Within rev-vdW-DF2, HF adsorbed on Ru(0001) already carrying 9.8 F adatoms per square nanometre (periodic surface cell of 1.02 square nanometres) (remark: an adsorbed state may be short-lived) is found to have a nearest surface Ru distance from adsorbate F of 2.19 angstrom and a d(F–H) in the adsorbate of 1.05 angstrom.